TiVZrHfO$_{8}$ [Cmm2] | PBE | ρ: 5.830 g/cm3 | ⟨d$_{NN}$⟩: 1.930 angstrom | unit-cell edge length a: 6.592 angstrom | b: 6.766 angstrom | lattice constant c: 6.342 angstrom | average nearest-neighbor distance around Zr (CN = 6): 2.103 angstrom
IrO$_{2}$ [P4$_{2}$/mnm], neutral iridium vacancy defect, under +0.75% of biaxial strain in the (001) plane, 24-atom cell | PBEsol | density of states within about 0.4 eV of the Fermi energy: 0.553 states/eV per atom
Y$_{2}$TeO$_{6}$ (10$\bar{1}$1) [R$\bar{3}$], 4.9 Å film | PBEsol | ionization potential (IP): 5.8 eV
ordered Sn$_{0.25}$Si$_{0.75}$O$_{2}$ [Cmmm] | vdW-DF-C09 | computed maximum gap around the Fermi energy: 2.860 eV | computed energy separation between the highest filled and lowest empty states: 2.860 eV